First-principles data

Calculations on MnAgGa₂ (space group P4/mmm) with MACE-MPA-0 (machine-learned potential) yield a K_0 of 84 GPa.
Calculations on Cu7Fe (space group Fm-3m) with MACE-MPA-0 (machine-learned potential) (remark: not the ground state) yield a K_0 of 133 GPa.
With DFT (PBEsol), we obtain for Cs₂KRbS₆ (space group Cm) a K_0 of 16 GPa.
With HSE06 hybrid DFT, we obtain for AlCu₅ (space group P2/m) a K_0 of 125 GPa.
With SevenNet-0+D3(BJ) (machine-learned potential), we obtain for TiP₂O₆F₂ (space group P3̄) a K_0 of 25 GPa.
With MACE-MPA-0+D3(BJ) (machine-learned potential), we obtain for LiZnInSe₃ (space group Cm) a K_0 of 45 GPa.
With PET-MAD-S 1.6 (machine-learned potential), we obtain for BaAlCuS3 (space group Cmcm) a K_0 of 66 GPa.
With vdW-DF-C09, we obtain for tin(II) bromide (space group P3̄m1) a K_0 of 20 GPa.
Calculations on NbWMoS₆ (space group P3m1) with rVV10 yield a K_0 of 58 GPa.
With r2SCAN meta-GGA, we obtain for Sc₂AlSb (space group Cmcm) a K_0 of 67 GPa.
With r2SCAN meta-GGA, we obtain for CuPt4Ni3 (space group I4/mmm) a K_0 of 228 GPa.
With MACE-MPA-0 (machine-learned potential), we obtain for Mg₅Hg₃ (space group Cmmm) a K_0 of 41 GPa.